crystal; case; functional; remark; result
the gas-phase dissociation AsCl2(NHtBu) → AsCl2 + NHtBu; -; B2GP-PLYP-D3(BJ)//ωB97X-D3(BJ); not checked against measurements; bond dissociation energy at 0 K 2.85 eV
(0001)-oriented wurtzite GaN between shorted (111)-oriented nickel electrodes; 8 cation layers thick, fcc Ni strained to match the film, abrupt interfaces, single domain; LDA on r2SCAN+rVV10 geometries; "the same calculation in r2SCAN+rVV10 missed its lab check; includes any change in the interface's bonding"; n-type Schottky barrier for P away from the electrode relative to P toward it -0.45 eV
amorphous InGaZnO_x (In/Ga/Zn molar ratio 3/2/1); "In atom (neighbours O at 2.12, 2.14, 2.15 and 2.19 Å; nearest metal Zn at 3.10 Å; 2.06 Å from the defect) with the most spin in its sphere at an O vacancy (charge +1; the missing O was bonded to 3 In; nearest metals In at 2.1 Å, In at 2.2 Å, In at 2.3 Å, Ga at 3.0 Å and Ga at 3.4 Å)"; r2SCAN meta-GGA; "a learned potential made the glass; it may ionize in a larger cell; this form is never the stable one in HSE06"; "integrated s spin density within the atom's PAW sphere 0.081 electrons; p-orbital spin population in the atom's PAW sphere 0.059 electrons; atomic d spin population ρd within the PAW radius 0.009 electrons"
perovskite SrTiO3:La,Sc (2 La_Sr + 2 Sc_Ti per 8 f.u.); one quasi-random cell, stress-free, space group Cc, pseudocubic axes a ≤ b ≤ c, single domain at 0 K and fixed strain; r2SCAN+rVV10 with PBEsol's Born charges and ε∞; "this method missed its lab check; seems to include a switch that may be irreversible; the cell is polar, so this may be a frozen ferroelectric's response; omits the quantum motion that keeps real SrTiO3 non-polar"; "dielectric constant along c between fields of ±1 MV/cm 251; polarization change ΔP from 0 to 1 MV/cm along the stiffer of the ±c directions 5.62 μC/cm²; charged energy density at 1 MV/cm along c, in the less polarisable sense 2.60 J/cm³; field-induced polarisation along c at 1 MV/cm, softer sense 38.62 μC/cm²; ESD at 1 MV/cm (along c, softer polarity) 4.66 J/cm³"
hydrolytic cleavage of the Si-Si bond of Si(OH)3-SiH2OH in liquid water (cluster model for Si); model with 3 extra explicit waters, reacting associatively in pure water; PBE0-D3(BJ)/SMD//B3LYP-D4; this method missed its lab check; "Gibbs free energy of the reactant complex relative to the separated reactants at 25 °C -2.9 kJ mol⁻¹; relative Gibbs energy of intermediate 1 (adduct, 25 °C, separated reactants = 0) 79.3 kJ mol⁻¹; Gibbs free energy of the second intermediate (adduct) relative to the separated reactants at 25 °C 48.1 kJ mol⁻¹; Gibbs energy of the third transition state relative to the separated reactants (Si-Si breaks and H transfer, 25 °C) 103.8 kJ/mol; G(Int3) − G(separated reactants) at 25 °C (Int3: bond cleaved, new group on the centre) 61.3 kJ mol⁻¹; Gibbs free energy of the fourth transition state (3 H transfers) relative to the separated reactants at 25 °C 67.6 kJ mol⁻¹"
atomic C adsorbed on Ir(111) precovered with 3.9 CO per nm²; 1.03 nm² cell; optB88-vdW//rev-vdW-DF2; the same calculation in rev-vdW-DF2 missed its lab check on clean surfaces; "formation energy referenced to gas-phase CH4 and H2 1.64 eV; adsorption energy penalty vs. the clean surface (positive = weaker binding) 0.18 eV"
Er-substituted wurtzite GaN (41.7% cation-site substitution); cell and ions relaxed to zero stress, single Ga28Er20N48 SQS cell; HSE06 hybrid DFT; not checked against measurements; electromechanical coupling factor kt² 13.0 %
zinc blende SiGe; Hg atom occupying a Si lattice site, chemically ordered alloy, most stable configuration at every charge state; DD-r2SCAN; "the spin is unsure; not checked against measurements"; "lowest principal elastic dipole moment at charge 0 (positive sign: defect expands the lattice) 3.2 eV; P2 (q = 0), elastic dipole tensor eigenvalue with P1 ≤ P2 ≤ P3 (positive for expansion) 3.2 eV; highest principal component of the elastic dipole tensor, P_max (charge state 0, positive for expansion of the host) 11.3 eV"